With GLLB-SC, we obtain for ScAlN2 (space group P-4m2) (biaxial ε∥ = +1.5%, (100) plane) a directional harmonic mean hole mass ⟨1/mh*⟩⁻¹ of 1.856 m_0. Calculations on 2H-Si (at 4 gigapascals) with rSCAN yield a directional harmonic mean hole mass ⟨1/mh*⟩⁻¹ of 0.258 m_0. Measurements on Si (phase not stated) at ambient pressure find a hole mass of 0.16 m_e (smallest effective mass). Calculations on K4H3F (space group Pm-3m) with DFT (PBEsol) yield a directional harmonic mean hole mass ⟨1/mh*⟩⁻¹ of 1.114 m_0, a G_Hill of 13.08 GPa, a Young's modulus (Voigt–Reuss–Hill average) of 31.94 GPa, a maximum phonon frequency at Γ (simulation cell) of 669.6 1/cm, an E_mix (ref. KF and KH, both Fm-3m) of 6.544 meV per atom and a Poisson's ratio (Voigt–Reuss–Hill average) of 0.221. With SCAN, we obtain for InP (at 2 gigapascals) a directional harmonic mean hole mass ⟨1/mh*⟩⁻¹ of 0.173 m_0. As measured, InP (F-43m) at ambient pressure has a hole mass of 0.56 m_e (300 K).